| compound | symmetry | theory | result |
|---|---|---|---|
| Nb$_2$Rh$_2$GaBi | I$\bar{4}$2d, tetragonal | HSE12s | min. optical phonon freq. at Γ (imag. as negative) 88.36 cm^-1 |
| CdPt2Al | P4/mmm | PBEsol | min. optical phonon freq. at Γ (imag. as negative) 71.82 cm^-1 |
| CoAu$_5$ | P4/mmm, tetragonal | EAM (force field) | min. optical phonon freq. at Γ (imag. as negative) 43.50 cm^-1 |
| Sr$_2$Fe$_3$O$_5$ | Immm, orthorhombic | MACE-MPA-0 (machine-learned potential) | min. optical phonon freq. at Γ (imag. as negative) 36.37 cm^-1 |
| Sr2RuBiO6 | Fm-3m | MACE-MPA-0 (machine-learned potential) | min. optical phonon freq. at Γ (imag. as negative) -194.2 cm^-1 |
| CaGaIn | P6$_3$/mmc, hexagonal | SevenNet-l3i5 (machine-learned potential) | min. optical phonon freq. at Γ (imag. as negative) 30.82 cm^-1 |
| Na2Al2SeS3 | C2 | PBEsol | min. optical phonon freq. at Γ (imag. as negative) 78.49 cm^-1; ε$_∞$ (isotropic average) 4.348; static refractive index n(0) averaged over directions 2.085 |
| Ti$_6$GeSb | Pm$\bar{3}$, cubic | MACE-MPA-0 (machine-learned potential) | min. optical phonon freq. at Γ (imag. as negative) 120.6 cm^-1 |
| Na$_5$AuAs$_2$ | R$\bar{3}$m, rhombohedral | MACE-MPA-0 (machine-learned potential) | min. optical phonon freq. at Γ (imag. as negative) 52.38 cm^-1 |
| Sn$_3$Ge$_{12}$Si | R3m, rhombohedral | SevenNet-l3i5 (machine-learned potential) | min. optical phonon freq. at Γ (imag. as negative) 22.46 cm^-1 |
| Ni$_3$Co$_2$ | Cmmm, orthorhombic | PBEsol | min. optical phonon freq. at Γ (imag. as negative) 29.91 cm^-1 |
| TaTcIrAl | P4$_2$/mmc, tetragonal | PET-OMAD-S (machine-learned potential) | min. optical phonon freq. at Γ (imag. as negative) 104.6 cm^-1 |
| BaGa$_2$Te$_4$ | Cccm, orthorhombic | PET-OMat-S (machine-learned potential) | min. optical phonon freq. at Γ (imag. as negative) 27.97 cm^-1 |
| L10 NiPd | - | EAM (force field) | min. optical phonon freq. at Γ (imag. as negative) 167.2 cm^-1 |
| Ga$_6$N$_3$As$_2$Sb | Cm, monoclinic | PET-MAD-S 1.6 (machine-learned potential) | min. optical phonon freq. at Γ (imag. as negative) 59.29 cm^-1 |
| Ti$_2$CoPd | P4/mmm, tetragonal | MACE-MPA-0 (machine-learned potential) | min. optical phonon freq. at Γ (imag. as negative) 78.66 cm^-1 |